Simulation summary

an isolated pair of neutral Ar and Nb atoms, lowest electronic state found, relative to the separate atoms by scalar-relativistic MP2 (remark: not checked against measurements) => potential energy of interaction with the atoms 2.4 Å apart 0.264 eV, potential energy of interaction with the atoms 2.6 Å apart 0.061 eV, potential energy of interaction with the atoms 2.8 Å apart -0.002 eV
scandium–arsenic neutral-atom pair in isolation, pair energy minus the sum of the isolated-atom energies, lowest state found by scalar-relativistic MP2 (remark: not checked against measurements) => potential energy of interaction with the atoms 0.6 Å apart 677.8 eV, potential energy of interaction with the atoms 0.7 Å apart 410.1 eV, potential energy of interaction with the atoms 0.8 Å apart 262.3 eV, potential energy of interaction with the atoms 0.9 Å apart 170.6 eV, potential energy of interaction with the atoms 1 Å apart 110.7 eV, potential energy of interaction with the atoms 1.1 Å apart 71.82 eV